Compound, Symmetry, System, Theory, Work function [eV]
LaYO₂, -, "(11-20) film, about 13 Å thick (on the ordered crystal's own axes), with Sc for the outermost La", DFT (PBEsol), 2.7
hexagonal Y₂RhGa₃(101̄0) surface, P6₃/mmc, 4.7 Å film, vdW-DF2, 3.4
Zr2ZnN, R-3m, "(11-20) surface, 8.1 Å film", r2SCAN+SOC, 3.2
tetragonal MnNiN₂(1 1 0) surface, I4̄2d, 4.5 Å film, HSEsol, 5.0